Within LAK, MgSnO2 (Imma) is found to have a conduction-band effective mass of 0.81 m_e.

Within MACE-MPA-0 (machine-learned potential), Sn4SiGe3N8 (P1) is found to have a Voigt–Reuss–Hill shear modulus of 20.93 GPa, a modulus of elasticity (Hill average) of 53.09 GPa, a Poisson's ratio (Hill) of 0.268, an isotropic aggregate VP of 3.553 km s⁻¹, a shear sound speed (polycrystalline) of 2.000 km s⁻¹ and an elastic-constant Debye temperature TD of 260.1 K.

KRbMn2F6 (Fm-3m) was studied in rSCAN, where its largest on-site spin moment equals 4.581 μ_B.

LiIn3 (Pm-3m) was studied in PET-OMAD-S (machine-learned potential), where its bulk modulus K equals 40 GPa.

Within DFT (PBEsol), Cs3CdCl5 (I4/mcm) (using the Cs3ZnCl5 cell parameters) (remark: doubtful) is found to have a hole conductivity effective mass (directional harmonic mean) of 2.401 m_e.

Within DFT (PBE), Nb2C (P-3m1) (+1.5% uniaxial strain along [11-20], other dimensions held) is found to have an electronic density of states near the Fermi level (within about 0.2 eV) of 0.470 states/eV per atom, an energy difference ΔE with respect to the unstrained lattice of 3.433 meV per atom and a σ (uniaxial, tension positive) of 5.813 GPa.

Hg6SeS2Te3 (P31m) was studied in SevenNet-0 (machine-learned potential), where its average volume per atom equals 32.6 A^3/atom.

AlInN2 (P4/mmm) (P = 3 GPa) was studied in DFT (PBE), where its calculated bandgap equals 1.23 eV. Experiment gives Al0.5In0.5N (alloy, wurtzite, P63mc) an optical gap of 2.56 eV (film, sputtered on sapphire, degenerate n-type 10^20-10^21 cm-3, Burstein-Moss shifted).

HfWTa2Si4 (Pm) was studied in PET-OMat-S (machine-learned potential), where its average volume per atom equals 15.5 A^3/atom.

Within MACE-MPA-0 (machine-learned potential), BaCaZr2O6 (Imm2) is found to have an average volume per atom of 14.5 A^3/atom.

Within DFT (PBE), NaLaHfZrO6 (F-43m) is found to have an average volume per atom of 14.0 A^3/atom.

Within RPBE, SrCaTiMnO6 (Pmmm) (+0.75% biaxial strain in the (001) plane) is found to have a magnetic moment of 0.30 Bohr magnetons per atom.

Within PET-OMat-S (machine-learned potential), InN (F-43m) is found to have a Voigt–Reuss–Hill shear modulus of 55.29 GPa, a modulus of elasticity (Hill average) of 143.8 GPa, a second-order elastic constant C11 of 162.4 GPa, a second-order elastic constant C12 of 98.49 GPa, a second-order elastic constant C44 of 79.79 GPa and a Poisson's ratio (Hill) of 0.300.

Sc2GaN3 (P-3m1) (using the Sc2InN3 cell parameters) was studied in DFT (PBEsol) (remark: without LO-TO splitting), where its highest phonon wavenumber at q = 0 (without LO–TO splitting) equals 580 cm-1.

Within PBEsol+D3, In2GaAlO6 (P-6m2) is found to have a second-order elastic constant C13 of 130.8 GPa, a second-order elastic constant C33 of 301.4 GPa, a second-order elastic constant C44 of 99.51 GPa, a Poisson's ratio (Hill) of 0.313, an isotropic aggregate VP of 6.859 km s⁻¹ and a shear sound speed (polycrystalline) of 3.581 km s⁻¹.

Within r2SCAN+D3(BJ), ZrSnS2Se2 (Cm) ((100) plane strained biaxially by -1.2%) is found to have a lattice parameter a of 13.66 Å, a lattice parameter b of 3.683 Å, a c-axis length of 6.455 Å, a mass per unit volume of 4.914 g/cm^3, a mean nearest-neighbour (NN) spacing of 2.591 Å and a d_min(Se–first shell) of 2.664 Å.